Computed values

HSE06 hybrid DFT gives the P_B⁰ defect in orthorhombic InBPAs (Pmm2) (32-atom supercell) a N(E) within ~0.4 eV of EF of 0.051 states/eV per atom.

DFT (PBEsol) gives the (110) orthorhombic AuScBaTe₃ surface (Cmcm) (t_film = 8.3 Å) a conduction band minimum below the vacuum level of 3.44 eV.